DFT results

1. YScO2Se [P21/m, No. 11], selenium antisite on the oxygen site (Se_O), 2e position (0.97, 0.25, 0.1), grown under conditions most conducive to this defect: r²SCAN with HSE06 band edges midgap formation energy 2.49 eV
2. Ag3Cu3P2S8 [P1, No. 1], hydrogen interstitial (H_i): HSE06 (+/−) thermodynamic transition level above the valence band edge 1.29 eV, (+/−) thermodynamic transition level below the conduction band edge 1.05 eV
3. alpha-CaSiN2, terbium on the calcium site (Tb_Ca), 8c site (0.15, 0.23, 0.19), most favorable growth conditions for this defect: r²SCAN with HSE06 band edges (remark: further charges may be stable) midgap formation energy 0.11 eV
4. MgHg2Te3 [Cc], (33-1) surface, ending in MgHg2Te3 over MgHg2Te3, from the bulk band edges: HSE06 valence band maximum below the vacuum level 5.62 eV
5. (01-12)-oriented CaMg2Ni9 surface [R-3m, No. 166], terminated by 3 Ni, with Mg beneath: r2SCAN surface energy per unit area 1.88 J/m²
6. BaTiF6 [R-3m, No. 166], native fluorine interstitial (F_i), under the most favorable growth conditions for the defect: r²SCAN with HSE06 band edges E_f(q = +1, EF = E_VBM) 0.68 eV, E_f(q = 0, EF = E_VBM) 2.17 eV, E_f(q = -1, EF = E_VBM) 4.82 eV
7. AlN [P63mc], Na migration by the interstitial mechanism, wurtzite, charge +1: r2SCAN (remark: r2SCAN's barrier changed by +0.40 eV from the smaller supercell to the larger, so it may not be converged in the cell's size) (0 0 1) in-plane migration barrier 1.40 eV, Em (3D, upper bound) 2.61 eV
8. (100)-oriented ordered CdSiAs1.5P0.5 surface [C2, No. 5], terminated by half a layer of As, with CdSi beneath, from the bulk band edges: HSE06 EA 3.91 eV
9. wurtzite BeO [P63mc], B on Be's site next to interstitial H: HSE06 E_bind for Fermi level at the valence band maximum (> 0 is attractive) -0.68 eV, E_bind for Fermi level in the middle of the gap (> 0 is attractive) -0.12 eV, E_bind for neutral defects (> 0 is attractive) 4.64 eV
10. Ag3AuSeS [I213], Ag on Au's site, in the growth that favours it most: r²SCAN with HSE06 band edges midgap formation energy 0.04 eV
11. (114)-oriented D023 TiAl3 surface, TiAl3-terminated, with TiAl3 beneath: r2SCAN work function 4.37 eV
12. Hf3GeO8 [P-43m, No. 215], niobium on the hafnium site (Nb_Hf): r²SCAN with HSE06 band edges no. of unpaired electrons for defect charge +1 0.00, no. of unpaired electrons for defect charge 0 1, no. of unpaired electrons for defect charge -1 2